Relaxed structures from a DFT study of the gas-phase protolysis Ir(MeCp)(cod) + N2H4 → Ir(NH2NH)(cod) + MeCpH; MeCpH: 1-methylcyclopentadiene, cod: 1,5-cyclooctadiene

They can include metastable forms and fragments. Learned potentials proposed many of the starting structures.

The products' complex (14 C, 23 H, 1 Ir and 2 N atoms, singlet), relaxed in ωB97X-D3(BJ):
40
pbc="F F F"
Ir -0.263 -0.294 -0.033
C 0.658 2.539 -3.872
H 1.477 1.868 -4.189
H -0.155 2.457 -4.609
H 1.061 3.565 -3.917
C 0.177 2.213 -2.487
C -1.065 1.858 -2.104
H -1.922 1.755 -2.775
C -1.123 1.575 -0.646
H -2.035 1.816 -0.09
C 0.212 1.788 -0.123
H 0.39 2.239 0.857
C 1.097 2.255 -1.28
H 1.448 3.29 -1.106
C 1.459 -0.934 1.031
H 2.385 -0.811 0.453
C 0.641 -2.071 0.692
H 1.027 -2.702 -0.123
C -0.223 -2.827 1.703
H 0.229 -2.772 2.705
H -0.23 -3.898 1.447
C -1.669 -2.298 1.716
H -2.157 -2.49 2.69
H -2.259 -2.847 0.965
C -1.755 -0.819 1.367
H -2.743 -0.486 1.03
C -0.895 0.171 1.931
H -1.306 1.186 1.958
C 0.135 -0.114 3.024
H -0.186 -0.977 3.626
H 0.162 0.737 3.722
C 1.533 -0.343 2.428
H 2.152 -0.974 3.094
H 2.053 0.626 2.349
N 0.302 -0.802 -1.94
H 0.328 -0.062 -2.635
H 1.023 -1.503 -2.075
N -1.028 -1.278 -1.759
H -0.94 -2.28 -1.6
H 2.007 1.645 -1.423
